4H-SiC (P63mc), B on C's site next to interstitial H, 4H polytype, charge -1, spin 1/2, on the quasi-cubic site of C, about Cs symmetry, nucleus: C with 4 Si at 1.87 to 1.88 Å, 3.45 Å from the atom with the most spin
functional: r2SCAN on HSE06 geometries
remark: this charge is never the stable one
N↑ − N↓ in the atom's Voronoi cell: 0.024 electrons

diamond cubic Si (Fd-3m), Au on Si's site next to interstitial F, charge +1, spin 1/2, about Cs symmetry, nucleus: Si with 3 Si at 2.33 to 2.36 Å and 1 Au at 2.44 Å, 4.18 Å from the atom with the most spin, mean of 2 alike
functional: DD-PBE0 on HSE06 geometries
N↑ − N↓ in the atom's Voronoi cell: 0.072 electrons

alpha-quartz SiO2 (P3221), F on O's site next to F on O's site, charge -1, spin 1/2, about C1 symmetry, nucleus: F with 1 Si at 1.65 Å, part of the defect, 1.65 Å from the atom with the most spin
functional: r2SCAN on HSE06 geometries
remark: this charge is never the stable one
N↑ − N↓ in the atom's Voronoi cell: 0.033 electrons

monoclinic HfO2 (P21/c), Cu on Hf's site, charge -1, spin 1, about C1 symmetry, nucleus: Cu with 6 O at 1.92 to 2.31 Å, part of the defect and with the most spin
functional: PBEsol on HSE06 geometries
remark: the ground state is unsure
N↑ − N↓ in the atom's Voronoi cell: 0.890 electrons

beta-silicon nitride, P(Si), charge -2, spin 1/2, about C1 symmetry, nucleus: Si with 4 N at 1.72 to 1.75 Å, 2.59 Å from the atom with the most spin
functional: PBEsol on HSE06 geometries
remark: this charge is never the stable one
N↑ − N↓ in the atom's Voronoi cell: 0.046 electrons